Computed values

| Formula | Space group | Case | Method | Remark | Result |
|---|---|---|---|---|---|
| ordered Zr₀.₅Ti₀.₅O₂ | P-42₁m | +2% uniaxial strain along [001] | PBEsol | doubtful | lowest optical phonon at the zone centre (negative if imaginary) 58.14 cm⁻¹ |
| ordered Mg₀.₅Zn₀.₅SnAs₂ | Ama2 | - | SevenNet-0 (machine-learned potential) | - | transverse speed of sound in a polycrystal 1.724 km/s; elastic Debye temperature 191.3 K |